First-principles data

When CuSr (Cmcm, No. 63) is calculated with SevenNet-0 (machine-learned potential) (remark: without LO-TO splitting), the highest phonon wavenumber at q = 0 (without LO–TO splitting) is 168 1/cm. When BAl<sub>2</sub>N<sub>3</sub> (Cc, No. 9) (-1% equibiaxial strain in (100)) is calculated with PET-MAD-S 1.6 (machine-learned potential), the volume per atom is 8.6 Å^3/atom. We ran HISS on SbRh<sub>3</sub> (Pm-3m, No. 221) (+2.4% equibiaxial strain in (001)) (remark: without LO-TO splitting) and found that its highest phonon wavenumber at q = 0 (without LO–TO splitting) is 253 1/cm. We ran hybrid DFT (HSE06) on ordered K<sub>2</sub>Se<sub>0.5</sub>S<sub>2.5</sub> (Cm, No. 8) and found that its calculated bandgap energy is 2.18 eV. We ran DFT (r2SCAN) on SnInCu (Ima2, No. 46) (remark: without LO-TO splitting) and found that its highest phonon wavenumber at q = 0 (without LO–TO splitting) is 152 1/cm. When Al<sub>3</sub>Ni<sub>2</sub>IrY<sub>3</sub> (P-62m, No. 189) (lattice parameters set to Y<sub>3</sub>IrPd<sub>2</sub>Al<sub>3</sub> values) is calculated with DFT (r2SCAN), the average DOS within approximately ±0.2 eV of the Fermi level is 0.745 states/eV per atom. When TaVNbRu (P4mm) is calculated with DFT (PBEsol), the lowest zone-center optical phonon frequency (negative if imaginary) is 136.0 1/cm. We ran AM05 on Al<sub>2</sub>GaIn<sub>3</sub>N<sub>6</sub> (P3m1, No. 156) (-2.4% equibiaxial strain in (0001)) and found that its total energy per atom referenced to zero strain is 15.48 meV/atom and its average in-plane stress (σ<sub>xx</sub> + σ<sub>yy</sub>)/2 (tensile > 0) is -8.040 GPa.